Ti2Co3NiAl6 in I4mm | r2SCAN | density of states N(E) averaged over approximately E_F ± 0.4 eV 0.578 states/eV per atom | maximum zone-centre phonon frequency ω_max of the modelled cell 389.9 cm⁻¹ | E_mix (ref. TiNi2Al3 and TiCo2Al3, both P4/mmm) 8.985 meV/atom